Simulation summary

Task: estimate the DFT-r2SCAN result for orthorhombic AgMg2InS4 (Pmn21).
Answer: volume 23.7 Å³ per atom

Q: What does r²SCAN+rVV10 give for hexagonal SrCuBi (P63/mmc)?
A: The elongation of the Wulff shape is 1, the flatness of the Wulff polyhedron is 1.04, the largest {hkl} Wulff area fraction is 48 %, the average surface energy of the equilibrium crystal shape is 0.82 J/m^2, the 5 nm particle formation energy is -0.467 eV per atom and the particle sphericity from the Wulff construction is 0.96.

Task: estimate the DFT-r2SCAN result for hexagonal ScAuGe (P63mc).
Answer: magnetic moment 0.00 μB/atom

Q: What does DFT-r2SCAN give for the C interstitial (C_i) in monoclinic Hf6N5 (C2/m)?
A: The binding energy of a single interstitial C atom is 2.21 eV, the volume occupied by a single inserted C atom is 2.2 Å³ and the change in total magnetic moment of the cell on adding one C atom is 0.00 μB.